Simulation summary

r2SCAN gives MgO in Cm a calculated E_g of 4.25 eV. Experimentally, MgO (rock salt, Fm-3m) has a band gap of 7.7 eV.
r²SCAN+rVV10 gives Au_{Si} (site 2 of 2) in two-layer pseudowollastonite (calcium metasilicate) in No. 15 (substitution level 1/6) a total spin moment m_s of the cell of 1 μB and a maximum atom-resolved spin moment of 0.349 μB.